Computed values

Within RPBE//r2SCAN+rVV10, the reaction H* + H* → H2(g) (recombinative desorption) at neighbouring atoms of two dimers in one row (Si-H and Si-H) on 2×1 H/Si(001) surface with one Sn atom dimerized with the first atom (2.36 nm² cell) (remark: not checked against measurements) is found to have an energy change of reaction, final state = separated products of 2.09 eV, a reaction energy ΔE before by-product desorption, products adsorbed of 2.11 eV and a ΔE_des of the gaseous product of -0.02 eV.
the PH₃/Rh(211) adsorption system was studied in optB88-vdW//rev-vdW-DF2 (remark: the same calculation in rev-vdW-DF2 missed its lab check), where its E_ads (negative if bound) equals -1.71 eV.
A Si atom (bonded to 4 C at 1.80 to 1.91 Å; 1.8 Å from the defect's centre; 1.4 Å into the 4H-SiC from the interface at the C face (000-1) of 4H-SiC) at a C dangling bond (backed by three Si) (charge -1; 0.8 Å into the 4H-SiC from the interface at the C face (000-1) of 4H-SiC) in a stack of SiO₂ on the {0001} faces of 4H-SiC (structural model 2) was studied in r2SCAN ΔSCF on HSE06 geometries (remark: atoms' shifts narrowly missed their lab check; one small model of the interface; the frozen core made Si's shifts 12% too large in test molecules), where its ΔEB(Si 2p) relative to the mean EB inside the 4H-SiC without the defect equals -0.79 eV.
the gas-phase reaction ZnCl(NEt2) → ZnHCl + EtN=CHMe was studied in CCSD(T)//PBE0-D3(BJ) (remark: not checked against measurements), where its one-step enthalpy of the transition state relative to the reactants at 298 K equals 172.3 kJ mol⁻¹.
Within HSE06 on r2SCAN geometries, a Zn atom (neighbours O at 1.90, 1.90 and 1.90 Å; H at 1.82 Å; nearest metal Zn at 3.02 Å; 1.82 Å from the defect) at interstitial H (charge 0; as H on metal; nearest metals Zn at 1.7 Å, Zn at 1.8 Å, In at 2.9 Å, In at 3.3 Å and In at 3.5 Å) in amorphous In-Ga-Zn oxide (In:Ga:Zn = 2:1:2) (remark: a learned potential made the glass; the structure isn't a minimum in HSE06; the isotropic part lacks core polarization; this form is never the stable one in HSE06) is found to have an isotropic HFCC of ⁶⁷Zn of -24.1 MHz, a smallest-magnitude principal value of the ⁶⁷Zn hyperfine tensor of -9.4 MHz, a principal ⁶⁷Zn hyperfine coupling constant of intermediate magnitude of -30.0 MHz and a principal value of A(⁶⁷Zn) with the largest magnitude of -32.9 MHz.
An O atom (bonded to 1 Ga and 3 Zn; 2.76 Å from the defect) at an O vacancy holding one H (charge -1; as H on metal; the missing O was bonded to 2 Ga and 1 Zn; nearest metals Zn at 1.6 Å, Ga at 1.8 Å, Zn at 3.0 Å, Ga at 3.2 Å and Zn at 3.3 Å) in amorphous Ga-Zn mixed oxide with a molar Ga-to-Zn ratio of 1:2 was studied in HSE06 on r2SCAN geometries (remark: such values missed their lab check; a learned potential made the glass; metals trap two of the electrons, and in HSE06 such forms are almost never as stable as charge +1), where its nuclear quadrupole coupling constant C_Q of ¹⁷O equals -3.08 MHz.
gaseous BaCl2⁺ (doublet, cation of: barium dichloride) was studied in ωB97X-D3(BJ), where its zero-point vibrational energy equals 0.045 eV.
the gas-phase dissociation SiF2(OH)⁺ → SiF2 + OH⁺ was studied in ωB97M-V//ωB97X-D3(BJ) (remark: not checked against measurements), where its 0 K dissociation energy equals 8.06 eV.
the intermediate in the aqueous oxidation of the Si-P bond of SiH2(OH)-PH2 (a cluster model of phosphorus-doped silicon) by HO2⁻ (3 further explicit waters, etchant at 1 mol/L, multistep oxidation; at this point: adduct) was studied in B3LYP-D4/C-PCM, where its d(Si–P) for the bond to the leaving group equals 2.429 angstrom.
Within HISS, a Pb atom occupying a Si lattice site (Pb_Si) in α-quartz SiO₂ (net spin 1 μB at charge -1 and 0 μB at charge -2) is found to have a mass-weighted atomic displacement between the relaxed -1 and -2 charge states of 11.27 amu^½ Å and a maximum atomic displacement between charge states -1 and -2 of 1.14 angstrom.
A Ga atom (bonded to 4 O; 3.26 Å from the defect) at interstitial H (charge -1; as a hydroxyl; nearest metals Ga at 2.6 Å, Zn at 2.7 Å, Ga at 3.1 Å, Ga at 3.2 Å and Ga at 3.3 Å) in amorphous Ga-Zn mixed oxide with a molar Ga-to-Zn ratio of 5:1 was studied in r2SCAN meta-GGA (remark: not checked against measurements; a learned potential made the glass; metals trap two of the electrons, and in HSE06 such forms are almost never as stable as charge +1; includes a lasting rearrangement of the glass; without the cell's charged background, about 0.2 eV higher per unit of positive charge; with the core hole its sign may differ), where its initial-state gallium 1s core-electron binding energy minus its mean value in the film without defects equals -0.11 eV and its defect-induced initial-state shift in the Ga 1s binding energy of the same atom equals -0.10 eV.
The reaction H(g) + H* → H2(g) (abstraction by a radical) at a surface Si atom on H-terminated Si(001)-(2×1) under +3.0% biaxial strain (2.51 nm² cell) was studied in rev-vdW-DF2//r2SCAN+rVV10 (remark: not checked against measurements), where its E_rxn (separated products vs. separated reactants) equals -1.30 eV, its energy of reaction from isolated reactants to adsorbed products, before any product desorbs equals -1.34 eV and its ΔE_des of the gaseous product equals 0.03 eV.